First-principles data

formula & symmetry & method & total magnetic moment per atom [μB per atom] \\
\hline
Cs$_2$PdAuI$_5$ & Pmm2 & r²SCAN+rVV10 & 0.00 \\
CoPdO$_2$ delafossite & - & r²SCAN+rVV10 & 0.00 \\
PtBeSi & Pnma & GGA-PBE & 0.00 \\
BaS$_3$ & P2$_1$2$_1$2 & r²SCAN+rVV10 & 0.00 \\